First-principles data

- a free-standing (111) film of 5 cation layers cut from cubic (Fm-3m) ZrO2, with 2 × (O replaced by NH) on each face per 45 Å² cell: one-shot HSE06 on r²SCAN+rVV10 orbitals and geometries (remark: not checked against measurements) energy of the uncleaved crystal above the bulk monoclinic phase (space group P21/c) 174.4 meV per cation
- freestanding Hf₀.₅Zr₀.₅O₂ membrane with (101) faces and 8 cation layers, derived from the polar oIII polymorph (Pca2_1), 1 HCl adsorbed for every 37 Å² of each face, alternately stacked Hf and Zr planes, polar direction parallel to c: r²SCAN on r²SCAN+rVV10 geometries (remark: not checked against measurements) energy of the uncleaved crystal above the bulk monoclinic phase (space group P21/c) 54.6 meV per cation